compound; system; method; remark; barrier for the wall to step through the defect (easier direction) [eV]; barrier for the wall to step through the defect (harder direction) [eV]; highest overall climb for the wall to pass the defect (easier direction) [eV]; highest overall climb for the wall to pass the defect (harder direction) [eV]
Be in place of Ga at the 180° domain wall on (21-30) in wurtzite GaN; an IDB* with a kink every 2½ cells, whose step moves those kinks, charge -1, one defect per 87 Å² of wall; r²SCAN on r²SCAN+rVV10 geometries; "not checked against measurements; uncorrected for its images' field, which can attract the wall"; 1.086; 1.087; 1.279; 1.279